First-principles data

- FeAsO₄ in P3₁21, trigonal: r2SCAN+U Neel temperature 31 K, mean field temperature 46 K, Curie Weiss temperature -59 K, magnon bandwidth 5.3 meV, fastest magnon speed 3.1 km/s, slowest magnon speed 2.0 km/s
- Ag7Te3S in Cm: r2SCAN resistivity times mean free path along worst axis 86.5 ×10⁻¹⁶ Ω m²
- Sm9Ga4 in I4/m: r2SCAN unscreened plasma energy of free electrons 1.87 eV, least unscreened plasma energy over polarisations 1.51 eV, lowest plasmon 13.00 eV, plasmonic quality −ε1/ε2 at 633 nm 0.03, sunlight absorbed by an opaque piece 44 %, daylight through a 10 nm film 23 %
- CaLa₂Se₄ in Cmcm, orthorhombic: r2SCAN+rVV10 shifted to the HSE06 gap refractive index at long wavelengths 2.49, electronic permittivity 6.18, refractive index at 589 nm 2.71, birefringence at long wavelengths 0.050, birefringence at 589 nm 0.091, onset of direct absorption at 1 per μm 2.52 eV
- Y₂AgAu₃Ga₄ in P-4m2, tetragonal: r2SCAN permittivity at 633 nm (ε1) -5.1, permittivity at 633 nm (ε2) 14
- Rb₂Au₂ZrTe₄ in C222, orthorhombic: r2SCAN+rVV10 volume 33.2 Å³ per atom
- Ca₂YRh₉ in R-3m, rhombohedral: r2SCAN states at the Fermi level 0.89 per eV per atom
- C₁₂H₁₂NaO₁₂Sm in C222₁, orthorhombic: r2SCAN+rVV10 electron mass within layers 2.3 m_e, electron density of states mass 3.1 m_e, effective density of conduction states at 300 K 1.4e+20 per cm³, distance to the next conduction band 0.54 eV, hole mass 3.1 m_e, hole mass within layers 2.1 m_e